Relaxed structures from a DFT study of CHCCCHCO adsorbed on Ir(100)

They can include metastable forms and reference structures, such as a clean host or a free molecule. Learned potentials proposed many of the starting structures, and made any amorphous part.

A slab (C5H2Ir80O), relaxed in rev-vdW-DF2 with the first 48 atoms held:
88
Lattice="10.9144 0 0 0 10.9144 0 0 0 25" pbc="T T F"
Ir 0 0 6
Ir 2.729 0 6
Ir 5.457 0 6
Ir 8.186 0 6
Ir 0 2.729 6
Ir 2.729 2.729 6
Ir 5.457 2.729 6
Ir 8.186 2.729 6
Ir 0 5.457 6
Ir 2.729 5.457 6
Ir 5.457 5.457 6
Ir 8.186 5.457 6
Ir 0 8.186 6
Ir 2.729 8.186 6
Ir 5.457 8.186 6
Ir 8.186 8.186 6
Ir 1.364 1.364 7.929
Ir 4.093 1.364 7.929
Ir 6.822 1.364 7.929
Ir 9.55 1.364 7.929
Ir 1.364 4.093 7.929
Ir 4.093 4.093 7.929
Ir 6.822 4.093 7.929
Ir 9.55 4.093 7.929
Ir 1.364 6.822 7.929
Ir 4.093 6.822 7.929
Ir 6.822 6.822 7.929
Ir 9.55 6.822 7.929
Ir 1.364 9.55 7.929
Ir 4.093 9.55 7.929
Ir 6.822 9.55 7.929
Ir 9.55 9.55 7.929
Ir 0 0 9.859
Ir 2.729 0 9.859
Ir 5.457 0 9.859
Ir 8.186 0 9.859
Ir 0 2.729 9.859
Ir 2.729 2.729 9.859
Ir 5.457 2.729 9.859
Ir 8.186 2.729 9.859
Ir 0 5.457 9.859
Ir 2.729 5.457 9.859
Ir 5.457 5.457 9.859
Ir 8.186 5.457 9.859
Ir 0 8.186 9.859
Ir 2.729 8.186 9.859
Ir 5.457 8.186 9.859
Ir 8.186 8.186 9.859
Ir 1.355 1.373 11.807
Ir 4.092 1.363 11.819
Ir 6.823 1.359 11.812
Ir 9.55 1.357 11.816
Ir 1.376 4.11 11.837
Ir 4.089 4.084 11.829
Ir 6.836 4.079 11.802
Ir 9.559 4.097 11.817
Ir 1.362 6.819 11.812
Ir 4.098 6.804 11.82
Ir 6.826 6.83 11.811
Ir 9.547 6.824 11.819
Ir 4.093 9.546 11.809
Ir 1.357 9.559 11.806
Ir 6.813 9.552 11.825
Ir 9.541 9.552 11.821
Ir 0.001 0.007 13.637
Ir 8.177 0.005 13.64
Ir 0.002 2.73 13.636
Ir 2.719 2.725 13.642
Ir 5.472 2.703 13.637
Ir 8.191 2.725 13.633
Ir 8.192 5.447 13.635
Ir 10.91 5.46 13.646
Ir 8.178 8.182 13.637
Ir 10.901 8.191 13.63
Ir 2.722 0.03 13.698
Ir 5.492 5.396 13.665
Ir 2.727 5.464 13.74
Ir 2.652 8.207 13.695
Ir 5.452 10.913 13.717
Ir 5.489 8.111 13.775
C 4.087 7.609 15.223
C 4.019 8.965 15.154
C 4.066 10.385 15.223
C 4.651 5.223 15.532
C 3.643 6.303 15.675
H 4.083 10.912 16.185
O 4.847 4.305 16.303
H 2.961 6.254 16.534

A slab (C5H2Ir80O), relaxed in rev-vdW-DF2 with the first 48 atoms held:
88
Lattice="10.9144 0 0 0 10.9144 0 0 0 25" pbc="T T F"
Ir 0 0 6
Ir 2.729 0 6
Ir 5.457 0 6
Ir 8.186 0 6
Ir 0 2.729 6
Ir 2.729 2.729 6
Ir 5.457 2.729 6
Ir 8.186 2.729 6
Ir 0 5.457 6
Ir 2.729 5.457 6
Ir 5.457 5.457 6
Ir 8.186 5.457 6
Ir 0 8.186 6
Ir 2.729 8.186 6
Ir 5.457 8.186 6
Ir 8.186 8.186 6
Ir 1.364 1.364 7.929
Ir 4.093 1.364 7.929
Ir 6.822 1.364 7.929
Ir 9.55 1.364 7.929
Ir 1.364 4.093 7.929
Ir 4.093 4.093 7.929
Ir 6.822 4.093 7.929
Ir 9.55 4.093 7.929
Ir 1.364 6.822 7.929
Ir 4.093 6.822 7.929
Ir 6.822 6.822 7.929
Ir 9.55 6.822 7.929
Ir 1.364 9.55 7.929
Ir 4.093 9.55 7.929
Ir 6.822 9.55 7.929
Ir 9.55 9.55 7.929
Ir 0 0 9.859
Ir 2.729 0 9.859
Ir 5.457 0 9.859
Ir 8.186 0 9.859
Ir 0 2.729 9.859
Ir 2.729 2.729 9.859
Ir 5.457 2.729 9.859
Ir 8.186 2.729 9.859
Ir 0 5.457 9.859
Ir 2.729 5.457 9.859
Ir 5.457 5.457 9.859
Ir 8.186 5.457 9.859
Ir 0 8.186 9.859
Ir 2.729 8.186 9.859
Ir 5.457 8.186 9.859
Ir 8.186 8.186 9.859
Ir 1.372 1.355 11.806
Ir 4.102 1.362 11.821
Ir 6.83 1.363 11.825
Ir 9.55 1.368 11.809
Ir 1.367 4.095 11.812
Ir 4.096 4.09 11.818
Ir 6.818 4.084 11.811
Ir 9.545 4.111 11.821
Ir 1.353 6.805 11.837
Ir 4.084 6.817 11.817
Ir 6.807 6.835 11.802
Ir 9.555 6.831 11.829
Ir 1.373 9.542 11.807
Ir 4.093 9.557 11.816
Ir 6.82 9.555 11.812
Ir 9.551 9.551 11.819
Ir 2.742 2.723 13.63
Ir 5.465 2.732 13.637
Ir 2.734 5.454 13.646
Ir 5.451 5.467 13.635
Ir 0.01 8.19 13.642
Ir 2.726 8.184 13.636
Ir 5.452 8.189 13.634
Ir 8.171 8.211 13.636
Ir 2.728 10.907 13.637
Ir 5.466 10.91 13.64
Ir 8.191 0.001 13.717
Ir 0.076 2.707 13.695
Ir 0.001 5.45 13.739
Ir 8.151 5.519 13.665
Ir 0.006 10.884 13.698
Ir 8.155 2.804 13.775
C 9.577 0.53 15.223
C 9.624 1.95 15.155
C 9.556 3.306 15.224
C 8.989 5.691 15.534
C 9.999 4.613 15.675
H 9.559 0.003 16.185
O 8.791 6.607 16.306
H 10.68 4.661 16.535

A slab (C5H2Ir80O), relaxed in rev-vdW-DF2 with the first 48 atoms held:
88
Lattice="10.9144 0 0 0 10.9144 0 0 0 25" pbc="T T F"
Ir 0 0 6
Ir 2.729 0 6
Ir 5.457 0 6
Ir 8.186 0 6
Ir 0 2.729 6
Ir 2.729 2.729 6
Ir 5.457 2.729 6
Ir 8.186 2.729 6
Ir 0 5.457 6
Ir 2.729 5.457 6
Ir 5.457 5.457 6
Ir 8.186 5.457 6
Ir 0 8.186 6
Ir 2.729 8.186 6
Ir 5.457 8.186 6
Ir 8.186 8.186 6
Ir 1.364 1.364 7.929
Ir 4.093 1.364 7.929
Ir 6.822 1.364 7.929
Ir 9.55 1.364 7.929
Ir 1.364 4.093 7.929
Ir 4.093 4.093 7.929
Ir 6.822 4.093 7.929
Ir 9.55 4.093 7.929
Ir 1.364 6.822 7.929
Ir 4.093 6.822 7.929
Ir 6.822 6.822 7.929
Ir 9.55 6.822 7.929
Ir 1.364 9.55 7.929
Ir 4.093 9.55 7.929
Ir 6.822 9.55 7.929
Ir 9.55 9.55 7.929
Ir 0 0 9.859
Ir 2.729 0 9.859
Ir 5.457 0 9.859
Ir 8.186 0 9.859
Ir 0 2.729 9.859
Ir 2.729 2.729 9.859
Ir 5.457 2.729 9.859
Ir 8.186 2.729 9.859
Ir 0 5.457 9.859
Ir 2.729 5.457 9.859
Ir 5.457 5.457 9.859
Ir 8.186 5.457 9.859
Ir 0 8.186 9.859
Ir 2.729 8.186 9.859
Ir 5.457 8.186 9.859
Ir 8.186 8.186 9.859
Ir 1.362 1.363 11.814
Ir 4.086 1.378 11.834
Ir 6.822 1.36 11.817
Ir 9.552 1.359 11.818
Ir 1.361 4.094 11.806
Ir 4.091 4.1 11.823
Ir 6.828 4.099 11.816
Ir 9.548 4.094 11.813
Ir 1.353 6.818 11.804
Ir 4.094 6.821 11.825
Ir 6.82 6.818 11.818
Ir 9.55 6.83 11.818
Ir 1.363 9.545 11.817
Ir 6.821 9.543 11.823
Ir 9.548 9.549 11.823
Ir 4.095 9.557 11.817
Ir 8.192 0.002 13.635
Ir 0 2.73 13.634
Ir 2.701 2.745 13.636
Ir 8.199 2.736 13.636
Ir 0.001 5.455 13.633
Ir 2.716 5.452 13.633
Ir 8.19 5.461 13.636
Ir 0.005 8.179 13.639
Ir 8.18 8.18 13.641
Ir 0.003 10.913 13.637
Ir 5.503 0.068 13.744
Ir 5.471 2.761 13.685
Ir 5.462 5.469 13.652
Ir 2.731 8.161 13.705
Ir 5.45 8.193 13.714
Ir 2.686 10.885 13.711
C 4.063 8.767 15.201
C 4.022 10.209 15.158
C 4.693 0.446 15.57
C 5.217 2.804 15.746
H 4.105 8.236 16.161
C 4.729 1.563 16.34
O 5.354 3.869 16.322
H 4.289 1.609 17.342

A slab (C5H2Ir80O), relaxed in rev-vdW-DF2 with the first 48 atoms held:
88
Lattice="10.9144 0 0 0 10.9144 0 0 0 25" pbc="T T F"
Ir 0 0 6
Ir 2.729 0 6
Ir 5.457 0 6
Ir 8.186 0 6
Ir 0 2.729 6
Ir 2.729 2.729 6
Ir 5.457 2.729 6
Ir 8.186 2.729 6
Ir 0 5.457 6
Ir 2.729 5.457 6
Ir 5.457 5.457 6
Ir 8.186 5.457 6
Ir 0 8.186 6
Ir 2.729 8.186 6
Ir 5.457 8.186 6
Ir 8.186 8.186 6
Ir 1.364 1.364 7.929
Ir 4.093 1.364 7.929
Ir 6.822 1.364 7.929
Ir 9.55 1.364 7.929
Ir 1.364 4.093 7.929
Ir 4.093 4.093 7.929
Ir 6.822 4.093 7.929
Ir 9.55 4.093 7.929
Ir 1.364 6.822 7.929
Ir 4.093 6.822 7.929
Ir 6.822 6.822 7.929
Ir 9.55 6.822 7.929
Ir 1.364 9.55 7.929
Ir 4.093 9.55 7.929
Ir 6.822 9.55 7.929
Ir 9.55 9.55 7.929
Ir 0 0 9.859
Ir 2.729 0 9.859
Ir 5.457 0 9.859
Ir 8.186 0 9.859
Ir 0 2.729 9.859
Ir 2.729 2.729 9.859
Ir 5.457 2.729 9.859
Ir 8.186 2.729 9.859
Ir 0 5.457 9.859
Ir 2.729 5.457 9.859
Ir 5.457 5.457 9.859
Ir 8.186 5.457 9.859
Ir 0 8.186 9.859
Ir 2.729 8.186 9.859
Ir 5.457 8.186 9.859
Ir 8.186 8.186 9.859
Ir 1.35 1.367 11.818
Ir 4.087 1.373 11.819
Ir 6.824 1.367 11.818
Ir 9.548 1.363 11.815
Ir 1.362 4.103 11.813
Ir 4.104 4.083 11.839
Ir 6.807 4.075 11.835
Ir 9.55 4.098 11.812
Ir 1.359 6.825 11.818
Ir 4.095 6.823 11.816
Ir 6.824 6.814 11.802
Ir 9.544 6.815 11.807
Ir 1.366 9.546 11.809
Ir 4.103 9.543 11.82
Ir 6.827 9.546 11.812
Ir 9.552 9.546 11.821
Ir 8.181 0 13.636
Ir 2.7 2.748 13.626
Ir 8.209 2.729 13.634
Ir 10.907 2.729 13.635
Ir 2.728 5.468 13.638
Ir 5.461 5.485 13.643
Ir 8.184 5.462 13.636
Ir 10.907 5.463 13.638
Ir 5.473 8.178 13.635
Ir 8.175 8.179 13.633
Ir 2.747 0.047 13.7
Ir 5.479 0.019 13.7
Ir 5.48 2.792 13.743
Ir 2.717 8.154 13.722
Ir 10.898 8.191 13.706
Ir 0 10.898 13.707
C 0.608 9.512 15.197
C 2.063 9.493 15.177
C 4.97 0.756 15.488
C 3.087 10.319 15.636
O 5.268 1.955 15.757
H 0.073 9.552 16.157
C 4.126 10.807 16.341
H 4.333 10.627 17.4

A slab (C5H2Ir80O), relaxed in rev-vdW-DF2 with the first 48 atoms held:
88
Lattice="10.9144 0 0 0 10.9144 0 0 0 25" pbc="T T F"
Ir 0 0 6
Ir 2.729 0 6
Ir 5.457 0 6
Ir 8.186 0 6
Ir 0 2.729 6
Ir 2.729 2.729 6
Ir 5.457 2.729 6
Ir 8.186 2.729 6
Ir 0 5.457 6
Ir 2.729 5.457 6
Ir 5.457 5.457 6
Ir 8.186 5.457 6
Ir 0 8.186 6
Ir 2.729 8.186 6
Ir 5.457 8.186 6
Ir 8.186 8.186 6
Ir 1.364 1.364 7.929
Ir 4.093 1.364 7.929
Ir 6.822 1.364 7.929
Ir 9.55 1.364 7.929
Ir 1.364 4.093 7.929
Ir 4.093 4.093 7.929
Ir 6.822 4.093 7.929
Ir 9.55 4.093 7.929
Ir 1.364 6.822 7.929
Ir 4.093 6.822 7.929
Ir 6.822 6.822 7.929
Ir 9.55 6.822 7.929
Ir 1.364 9.55 7.929
Ir 4.093 9.55 7.929
Ir 6.822 9.55 7.929
Ir 9.55 9.55 7.929
Ir 0 0 9.859
Ir 2.729 0 9.859
Ir 5.457 0 9.859
Ir 8.186 0 9.859
Ir 0 2.729 9.859
Ir 2.729 2.729 9.859
Ir 5.457 2.729 9.859
Ir 8.186 2.729 9.859
Ir 0 5.457 9.859
Ir 2.729 5.457 9.859
Ir 5.457 5.457 9.859
Ir 8.186 5.457 9.859
Ir 0 8.186 9.859
Ir 2.729 8.186 9.859
Ir 5.457 8.186 9.859
Ir 8.186 8.186 9.859
Ir 1.376 1.348 11.837
Ir 4.088 1.374 11.829
Ir 6.836 1.378 11.801
Ir 9.559 1.36 11.816
Ir 1.355 4.085 11.807
Ir 4.092 4.094 11.82
Ir 6.823 4.098 11.812
Ir 9.55 4.1 11.817
Ir 1.356 6.813 11.806
Ir 4.093 6.826 11.809
Ir 6.813 6.82 11.825
Ir 9.541 6.819 11.821
Ir 6.826 9.541 11.811
Ir 9.547 9.547 11.818
Ir 1.362 9.552 11.812
Ir 4.098 9.568 11.82
Ir 8.192 0.01 13.635
Ir 0.002 2.727 13.636
Ir 2.718 2.733 13.642
Ir 8.191 2.732 13.634
Ir 5.472 2.754 13.637
Ir 0.001 5.45 13.637
Ir 8.177 5.452 13.64
Ir 8.177 8.189 13.637
Ir 10.901 8.181 13.63
Ir 10.909 10.911 13.646
Ir 5.493 0.061 13.663
Ir 2.723 5.428 13.698
Ir 5.452 5.458 13.718
Ir 2.653 8.164 13.695
Ir 2.727 10.908 13.739
Ir 5.488 8.262 13.776
C 4.067 5.987 15.223
C 4.018 7.407 15.155
C 4.087 8.763 15.226
C 4.645 0.237 15.527
C 3.643 10.069 15.678
H 4.084 5.461 16.185
O 4.836 1.165 16.291
H 2.967 10.117 16.541
